First-principles data

| crystal | case | theory | remark | result |
|---|---|---|---|---|
| the reaction MoOCl3* → MoCl3* + O* on Mo(110) precovered with 14.3 Al per nm² | 1.12 nm² cell | optB88-vdW//rev-vdW-DF2 | the same calculation in rev-vdW-DF2 missed its lab check on clean surfaces' barriers; further bonds break past the saddle | transition-state energy relative to the gas-phase reactant -3.26 eV; change in transition-state energy from the clean surface, with both energies relative to the gas 1.49 eV |
| HCOOH(a) → CHOH(a) + O(a) on Ru(10-15) precovered with 2.2 trimethylenemethane/nm² | 1.35 nm² cell, tmm: trimethylenemethane | r2SCAN+rVV10//rev-vdW-DF2 | the same calculation in rev-vdW-DF2 missed its lab check on clean surfaces' barriers; the layer has a lower arrangement that the search missed; counts from the reactant's rearranged layer; the search may have missed a lower arrangement of the layer; any barrier to entering the layer is left out | transition-state energy relative to the gas-phase reactant -0.65 eV |